Calculated properties

Compound  Space group  Case  Theory  Remark  Result  experiment
CsLi₂P  Pmmn  -  PET-OMat-S (machine-learned potential)  without LO-TO splitting  ω_max(Γ) 452 cm⁻¹  -
TiO2(B)  C2/m  -  PBEsol  -  static relative permittivity 32  TiO2 (rutile, P42/mnm): static permittivity = 100 (static)
Br₆LaRbTl₂  R3  -  G0W0+BSE  doubtful  EB of the lowest-lying direct exciton 1.169 eV; energy of the first bright exciton 5.216 eV; real part of the complex refractive index at 589 nm with excitonic effects 1.847  -
CdPbSe₄Sn₂  P2/m  -1.5% [100] uniaxial strain  HSE06  -  theoretical E_gap 0.0 eV  -
Hg₃MgTe₅Zn  R3m  at a pressure of 4.5 GPa  HISS  -  theoretical E_gap 1.2 eV  -
Ag₁₀InSn  C2/m  +3% equibiaxial strain in (001)  r2SCAN  -  a-axis lattice constant 8.749 Å; unit-cell parameter b 8.734 Å; lattice constant c 6.154 Å; density ρ 9.921 g/cm^3; mean nearest-neighbour distance 2.883 Å; shortest Sn–neighbor distance in the first coordination shell 2.923 Å  -
Y4AlGaN6  C2/m  -  PET-OMat-S (machine-learned potential)  -  isotropic shear modulus μ (Hill approximation) 56.88 GPa; isotropic Young's modulus in the Voigt–Reuss–Hill (VRH) scheme 152.5 GPa; maximum zone-centre phonon frequency ω_max of the modelled cell 595.1 cm⁻¹; polycrystalline Poisson's ratio ν (Hill average) 0.340; longitudinal sound velocity vl (polycrystalline) 6.431 km/s; polycrystalline transverse sound velocity 3.166 km/s  -
Co₃Cr₂FeTa₆  Immm  -  SevenNet-l3i5 (machine-learned potential)  -  formation energy from the elements -0.2 eV per atom  -
BrIOSr₂  Ima2  +0.75% equibiaxial strain in (100)  r2SCAN+SOC  -  volume 31 Å³/atom  -
Cs2Li4Br5Cl  I-42m  at 1.5 GPa  HSE06  -  theoretical direct band gap 6.097 eV  -
Al₂Cs₂P₂S  C2/m  +1% equibiaxial strain in (001)  PBEsol  -  volume 28 Å³/atom  -
Mo₃Si₄  I4/mmm  -  HSE06  -  theoretical E_gap 0.0 eV  -